| crystal | space group | system | theory | surface formation energy [J/m^2] |
|---|---|---|---|---|
| IrNbSi(210) surface | #62 | - | r2SCAN meta-GGA | 2.45 |
| GaAg2Te3(22-1) surface | #9 | - | r2SCAN+rVV10 | 0.43 |
| Ca2NBr | R-3m | (10-14) surface | r2SCAN meta-GGA | 0.50 |
| cubic lead scandium tantalate(211) surface | - | - | r2SCAN meta-GGA | 1.02 |
| W2Mo3Si3 | Ibam | (011) surface | r2SCAN meta-GGA | 2.40 |
| BeCd3Te4(110) surface | #215 | - | r2SCAN meta-GGA | 0.28 |
| Hf3B3C | Cmcm | (010) surface | r2SCAN meta-GGA | 2.30 |
| Co6YP4(20-21) surface | #187 | - | r2SCAN meta-GGA | 1.61 |